DFT results

- step SiH₄* + Br* → SiH₃* + HBr* on Mo₃Si(110) with Si termination: harmonic transition-state theory on r²SCAN+rVV10//rev-vdW-DF2 (remark: the same calculation in rev-vdW-DF2 missed its lab check on barriers) log10 of the forward rate constant in site⁻¹ s⁻¹ at 200 °C and unit coverages -2.7, log10 of the forward rate constant in site⁻¹ s⁻¹ at 300 °C and unit coverages 0.0, log10 of the forward rate constant in site⁻¹ s⁻¹ at 400 °C and unit coverages 2.0, log10 of the reverse rate constant in s⁻¹ at 300 °C, per site at unit coverages 8.3
- step TiI₂* + H* → TiI* + HI* on Al₃Ti(110) with Al termination: harmonic transition-state theory on rev-vdW-DF2 (remark: this method missed its lab check on barriers; only an estimate, as no saddle converged) log10 of the forward rate constant in site⁻¹ s⁻¹ at 200 °C and unit coverages -8.1, log10 of the forward rate constant in site⁻¹ s⁻¹ at 300 °C and unit coverages -4.4, log10 of the forward rate constant in site⁻¹ s⁻¹ at 400 °C and unit coverages -1.8, log10 of the reverse rate constant in s⁻¹ at 300 °C, per site at unit coverages 12.1
- elementary step SiCl₂I₂* + * → SiCl₂I* + I* on CoSi₂(111) with Si termination: harmonic transition-state theory on rev-vdW-DF2 (remark: this method missed its lab check on barriers) log₁₀ of the forward rate constant kf (s⁻¹) at 200 °C 9.4, log₁₀ of the forward rate constant kf (s⁻¹) at 300 °C 10.0, log₁₀ of the forward rate constant kf (s⁻¹) at 400 °C 10.5, log10 of the reverse rate constant in s⁻¹ at 300 °C, per site at unit coverages -2.4, log₁₀ of the surface reaction probability per collision from the gas phase at 300 °C -2.6
- the reaction CoCp(CO)2* → Co(cyclo[CCHCHCHCH])(CO)2* + H* on Co/Si-terminated CoSi(100): harmonic transition-state theory on r²SCAN+rVV10//rev-vdW-DF2 (remark: the same calculation in rev-vdW-DF2 missed its lab check on barriers; the slab's lower magnetic state isn't used) log₁₀ of the forward rate constant kf (s⁻¹) at 200 °C 13.0, log₁₀ of the forward rate constant kf (s⁻¹) at 300 °C 13.1, log₁₀ of the forward rate constant kf (s⁻¹) at 400 °C 13.0, log₁₀ of the surface reaction probability per collision from the gas phase at 300 °C 0.0
- dissociation of adsorbed cyclo[CCHCHCHCHCH] into cyclo[CCCHCHCHCH]* and H* on Rh(111): harmonic transition-state theory on optB88-vdW//rev-vdW-DF2 (remark: the same calculation in rev-vdW-DF2 missed its lab check on barriers) log₁₀ of the forward rate constant kf (s⁻¹) at 200 °C 5.0, log₁₀ of the forward rate constant kf (s⁻¹) at 300 °C 6.6, log₁₀ of the forward rate constant kf (s⁻¹) at 400 °C 7.8, log10 of the reverse rate constant in s⁻¹ at 300 °C, per site at unit coverages 7.2
- splitting of CH₃C(CH₃)CH₃* into CH₃CCH₃* + CH₃* on the mixed nitrogen/titanium-terminated TiN(100) surface: harmonic transition-state theory on r²SCAN+rVV10//rev-vdW-DF2 (remark: the same calculation in rev-vdW-DF2 missed its lab check on barriers) log₁₀ of the forward rate constant kf (s⁻¹) at 200 °C -8.6, log₁₀ of the forward rate constant kf (s⁻¹) at 300 °C -4.7, log₁₀ of the forward rate constant kf (s⁻¹) at 400 °C -2.0, log10 of the reverse rate constant in s⁻¹ at 300 °C, per site at unit coverages 5.3
- the reaction Si(CH3)3* → Si(CH3)2* + CH3* on Ru(0001): harmonic transition-state theory on r²SCAN+rVV10//rev-vdW-DF2 (remark: the same calculation in rev-vdW-DF2 missed its lab check on barriers) log₁₀ of the forward rate constant kf (s⁻¹) at 200 °C 10.9, log₁₀ of the forward rate constant kf (s⁻¹) at 300 °C 11.2, log₁₀ of the forward rate constant kf (s⁻¹) at 400 °C 11.4, log10 of the reverse rate constant in s⁻¹ at 300 °C, per site at unit coverages 5.7
- reaction H2* + I* → HI* + H* on Si-terminated TiSi(210) (axes b < c < a): harmonic transition-state theory on RPBE//rev-vdW-DF2 log10 of the forward rate constant in site⁻¹ s⁻¹ at 200 °C and unit coverages -0.4, log10 of the forward rate constant in site⁻¹ s⁻¹ at 300 °C and unit coverages 1.9, log10 of the forward rate constant in site⁻¹ s⁻¹ at 400 °C and unit coverages 3.5, log10 of the reverse rate constant in s⁻¹ at 300 °C, per site at unit coverages 9.8